DFT results

[r2SCAN] sodium chromium uranium selenide Na₂Cr₂USe₆ in C2/m, no. 12: avg. Bader charge (Na) = 0.86 e, avg. Bader charge (Cr) = 1.26 e, avg. Bader charge (U) = 1.97 e, avg. Bader charge (Se) = -1.04 e